r2SCAN predicts that substitutional Cl on the O site next to substitutional Li on the Ga site in β-gallium sesquioxide [C2/m] (charge -1, on the Ga site with 4 O at 1.84 to 1.87 Å and the O site with 3 Ga at 1.84 to 1.94 Å) (remark: such values missed their lab check) has an initial-state O 1s binding-energy shift from the perfect crystal (mean over 2 atoms 2.2 Å from the defect's centre, the lower in value of 2 sorts there) of -1.77 eV, an initial-state O 1s binding-energy shift from the perfect crystal (one atom 2.2 Å from the defect's centre, the higher in value of 2 sorts there) of -1.37 eV, an initial-state O 1s binding-energy shift from the perfect crystal (mean over 2 atoms 3.1 Å from the defect's centre) of -0.41 eV, an initial-state O 1s binding-energy shift from the perfect crystal (one atom 3.9 Å from the defect's centre, the 3rd highest in value of 3 sorts there) of -0.45 eV, an initial-state O 1s binding-energy shift from the perfect crystal (mean over 2 atoms 3.9 Å from the defect's centre, the 2nd highest in value of 3 sorts there) of -0.34 eV and an initial-state O 1s binding-energy shift from the perfect crystal (one atom 3.9 Å from the defect's centre, the highest in value of 3 sorts there) of 0.01 eV.
r2SCAN gives substitutional C on the La site in A-lanthanum sesquioxide (net spin 0 μB at charge -1 and 1 μB at charge -2, in a metastable form at charge -1) (remark: it has rearranged away from the named sites; one charge is never the lowest (negative U); the same atoms are lower as another defect; such values missed their lab check) a relaxation energy (charge -1, from the geometry of charge -2) of 1.24 eV, a Huang Rhys factor (charge -1, from the geometry of charge -2) of 36, an effective phonon energy (charge -1, along the -1/-2 configuration coordinate) of 30 meV and an effective phonon energy (charge -2, along the -1/-2 configuration coordinate) of 29 meV.
r²SCAN on r²SCAN+rVV10 geometries gives an N atom (bonded to N and O) of intact adsorbed N2O on fluorinated monoclinic HfO2(001), with 7.6 bridging F per nm² (coverage 0.95 per nm²) (remark: one of several forms of this termination; the surface is metastable, as it has a lower form; less sure, as electrons probably drifted into a level that the hole pulls down) a Bader charge of N (with the core hole, counting its charge) of -0.38 e and an adsorbate's gain of Bader electrons with the core hole (which overstates the charge transfer) of 0.32.
rev-vdW-DF2 predicts that the reaction CH3CH2CH* → CH3CH2C* + H* on Ir(100) (remark: not checked against measurements) has a reaction energy (each species adsorbed separately) of -0.82 eV.
LAK on r²SCAN geometries predicts that a Zn atom (bonded to 4 O; 3.93 Å from the defect) at an O vacancy holding one H (charge -1; as H on metal; the missing O was bonded to 2 In and 1 Ga; nearest metals Zn at 1.6 Å, Ga at 1.7 Å, In at 2.3 Å, In at 2.5 Å and In at 3.7 Å) in amorphous In-Ga-Zn oxide (In:Ga:Zn = 1:2:1) (remark: such values missed their lab check; a learned potential made the glass; metals trap two of the electrons, and in HSE06 such forms are almost never as stable as charge +1) has a quadrupole coupling C_Q of ⁶⁷Zn of 18.5 MHz.
PBEsol ΔSCF on r²SCAN+rVV10 geometries predicts that a C atom (bonded to 2 H, C and Ga; one of 2 alike) of intact adsorbed GaEt3 on distorted, bare (100) slab of cubic TaN (coverage 0.65 per nm²) (remark: its lab check passed, but had no case like this; the thin slab distorts; the surface is metastable, as it has a lower form; the slab is probably too thin, so it may be 0.4 eV off; the hole is probably overscreened in this small cell) has a core-level C 1s binding energy (from the Fermi level, calibrated to one measured line) of 284.71 eV.
HSE06 predicts that interstitial H near the Al2O3/Al0.25Ga0.75N(0001) interface (5.1 Å into the amorphous Al2O3 from interface 1, the Ga face, (0001), of Al0.25Ga0.75N against Al2O3, bonded to 1 O at charge +1, bonded to 2 Al at charge -1, Fermi level at the VBM of Al0.25Ga0.75N, against H2 molecules) (remark: one site in one model; its depth differs with its charge; not checked against measurements) has a formation energy (charge -1) of 3.73 eV.
harmonic transition-state theory on r²SCAN+rVV10//rev-vdW-DF2 gives the reaction MoI4* → MoI3* + I* on Mo(110) precovered with 10.7 Si per nm² (1.12 nm² cell) (remark: the same calculation in rev-vdW-DF2 missed its lab check on clean surfaces' barriers; an adsorbed state may be short-lived; may be too fast, as any rise to the separated fragments isn't counted) a log10 of the forward rate constant in s⁻¹ (200 °C) of 12.1, a log10 of the forward rate constant in s⁻¹ (300 °C) of 12.2 and a log10 of the forward rate constant in s⁻¹ (400 °C) of 12.2.
r2SCAN gives substitutional Li on the Si site in titanium monosilicide [Pnma] a Bader charge of Li of 0.78 e, a magnetic moment of Li of 0 μB, a relaxation volume of 2.0 Å³, a shortest Li-Si distance of 2.33 Å and a shortest Li-Ti distance of 2.62 Å.
r²SCAN+rVV10 gives Ge(110), each top Ge atom capped by one H, after adsorption of 1.5 HCl nm⁻² (1.36 nm² cell) (remark: a rebuilt layer, which a real surface needn't reach) a mean Bader charge before the modification (lifted surface Ge bonded to 1 H of the added atoms) of 0.31 e, a mean Bader charge after the modification (lifted surface Ge bonded to 1 H of the added atoms) of 1.00 e, a mean length of the intact back bonds to Ge before the modification (lifted surface Ge bonded to 1 H of the added atoms) of 2.431 Å and a mean length of the intact back bonds to Ge after the modification (lifted surface Ge bonded to 1 H of the added atoms) of 2.422 Å.
HSE06 gives H interstitial near the o-HfO2(100)/a-Al2O3 interface (3.5 Å into the amorphous Al2O3 from interface 1, bonded to 1 O at charge +1, bonded to 2 Al at charge -1) (remark: one site in one model; this method missed its lab check) an isotropic H-1 hyperfine coupling of the atom with the most spin (charge state 0) of 1062.7 MHz.
r²SCAN+rVV10 predicts that the reaction HfI3* + F* + SiI4(g) → HfI4* + SiFI3(g) at the added Hf atom (originally bonded to 6 F) on HfF4(100) slab with one more HfF4 unit (1.52 nm² cell) (remark: not checked against measurements) has a reaction energy of the ligand's uptake of 0.24 eV.